Simulation summary

GGA-PBEsol run on Al2AuZr, film, in (001) orientation,, thickness ≈ 13 Å, indices referred to the ordered cell, Ga substituted for the outermost Al finished: average nearest-neighbor distance = 2.638 Å, separation of the outermost nuclei along the surface normal = 12.49 Å, distance from a substituted site to the nearest host atom in the film = 2.574 Å
sX-LDA run on hexagonal LaBr3, (0001) surface plane, 11.1 Å thick finished: EA = 3.2 eV
GGA-PBEsol run on tetragonal Pt2MnSc (I4/mmm, tetragonal), (100) surface plane, 6.1 Å thick finished: magnetization M = 1.0 μB/atom
HSE run on CoPt3 (Pm-3m), Ta substituting for Co, 1 in 8 (remark: doubtful) finished: substitution energy E_sub = -2.5 eV
r2SCAN+D4+SOC run on Zn6S5Se (C222), neutral S vacancy (site 1 of 3), 24-atom cell, from the pure elements (remark: doubtful: it includes the strain energy of another functional's geometry) finished: defect formation enthalpy ΔHf = 4.4 eV
r²SCAN run on Rb2CaThSe4 (P2/m), neutral Th interstitial, 32-atom cell (remark: doubtful: the moment doesn't fit the electron count, so bands are partly filled on this k-mesh) finished: net spin magnetic moment per cell = 1.891 μB, maximum local spin moment = 0.247 μB
r²SCAN run on monoclinic ordered Ge0.7Si0.3 (Cm, monoclinic), Si(Ge) (q = 0) defect (site 4 of 7), 30-site supercell finished: mean radial shift ⟨Δr⟩ of the defect's first neighbours (negative if inward) = -0.038 Å, maximum change in position of a host atom = 0.040 Å
GGA-PBEsol run on cubic Ni4PdSc (F-43m, cubic), V(Sc) (q = 0) defect, relative to the pure elements, supercell of 24 atoms finished: defect formation enthalpy ΔHf = 5.3 eV
r²SCAN run on orthorhombic CuPd2Zr (Pmmn, orthorhombic), (100) surface plane, 6.8 Å thick finished: computed energy gap = 0.0 eV
optB88-vdW run on tetragonal CuAgBaSb2 (P4/nmm, tetragonal), (100) surface plane, 9.4 Å thick finished: workfunction = 4.0 eV
optB86b-vdW run on tetragonal Y4Mg5Sr (P4/mmm, tetragonal), Hf(Y) defect (next to 8 Mg and 6 Y), sublattice concentration 1/16 (remark: doubtful: it includes the strain energy of another functional's geometry) finished: substitution energy E_sub = 1.0 eV
PET-OMat-S (machine-learned potential) run on hexagonal Hf2N2Se (P63/mmc, hexagonal) finished: polycrystalline shear modulus in the Voigt-Reuss-Hill approximation = 75.65 GPa, polycrystalline Young's modulus (Hill) = 196.5 GPa, elastic stiffness constant C11 = 270.9 GPa, elastic stiffness constant C12 = 141.2 GPa, elastic stiffness constant C13 = 96.57 GPa, elastic stiffness constant C33 = 261.2 GPa
r²SCAN run on Cd2Zn2SSe3 (Amm2), Bi substituting for Se (site 2 of 2), 1 in 12 finished: unit-cell parameter a = 4.044 Å, lattice parameter b = 8.338 Å, cell length c = 11.96 Å, avg. dopant–NN distance (4 neighbors) = 2.743 Å, relative change in mean atomic volume = 1.733 %
GGA-PBEsol run on tetragonal Cu4PtRh (P4/mmm, tetragonal), (110) surface plane, 5.7 Å thick finished: workfunction = 5.1 eV
PET-OMat-S (machine-learned potential) run on orthorhombic CoV5 (Cmmm, orthorhombic) (remark: without LO-TO splitting) finished: highest phonon wavenumber at q = 0 (without LO–TO splitting) = 306 cm-1
MACE-MPA-0 (machine-learned potential) run on monoclinic Ag3Pt5 (Cm, monoclinic), O(i) (q = 0) defect, supercell size: 32 atoms, chemical potential limit: Pt-rich finished: defect formation enthalpy ΔHf = 0.8 eV
r2SCAN+rVV10 run on orthorhombic Pt2Cd2SiGe (Pmc21, orthorhombic) finished: computed energy gap = 0.0 eV
PET-OMat-S (machine-learned potential) run on monoclinic AuLaS2 (Pc, monoclinic), As(S) defect (next to 2 Au), sublattice concentration 1/16 finished: substitution energy E_sub = 1.7 eV
GGA-PBEsol run on BaGe3 (I4/mmm), neutral N interstitial, 32-atom cell, from the pure elements finished: defect formation enthalpy ΔHf = 0.8 eV
PBEsol+U run on cubic NiUSr2O6 (Fm-3m, cubic) finished: magnetization M = 0.2 μB/atom
r2SCAN+rVV10 run on rhombohedral Pd4Ti3 (R-3, rhombohedral), Cu(Pd) defect (8-fold site), sublattice concentration 1/16 finished: substitution energy E_sub = 0.9 eV
WC run on rhombohedral CrCuS2 (R3m, rhombohedral), (11-20) surface plane, 5.2 Å thick finished: magnetization M = 0.8 μB/atom
GGA-PBEsol run on rhombohedral SnInBr3 (R3c, rhombohedral), Mn(In) defect, sublattice concentration 1/6 finished: avg. dopant–NN distance (6 neighbors) = 2.675 Å, relative change in mean atomic volume = -4.020 %
r²SCAN run on rhombohedral Zr2NaAsTe2 (R-3m, rhombohedral) finished: density of states within about 0.2 eV of the Fermi energy = 0.290 states/eV per atom
vdW-DF3-opt1 run on Hf2Ge (I4/mcm), Li substituting for Ge, 1 in 8 (remark: doubtful: it includes the strain energy of another functional's geometry) finished: substitution energy E_sub = 3.0 eV
HSE12s run on ZrInSn (Cmcm), neutral Zr vacancy, 36-atom cell finished: density of states within about 0.4 eV of the Fermi energy = 0.401 states/eV per atom
GGA-PBEsol run on trigonal Sn4Si3Ge5 (P3m1, trigonal), Si(Sn) (q = 0) defect (site 4 of 4), relative to the pure elements, supercell of 36 atoms finished: defect formation enthalpy ΔHf = 0.0 eV
r²SCAN run on orthorhombic CuRu6Ta5 (Immm, orthorhombic), (001) surface plane, 13.1 Å thick (remark: doubtful) finished: density of states within about 0.2 eV of the Fermi energy = 0.614 states/eV per atom
GGA-PBEsol run on ThNp3O4Se4 (I4mm) finished: magnetization M = 0.8 μB/atom
GGA-PBEsol run on ordered Zr0.5Ti0.5Se2, isolated sheet finished: computed energy gap = 0.0 eV
GGA-PBEsol run on tetragonal ZnRh5Fe4 (P4/mmm, tetragonal), (101) surface plane, 11.6 Å thick finished: surface energy σ = 2.6 J m⁻²
HISS run on ScInN2 (Pmc21), (010) surface, 12.2 Å film finished: computed lowest direct band-gap energy E_dir = 3.255 eV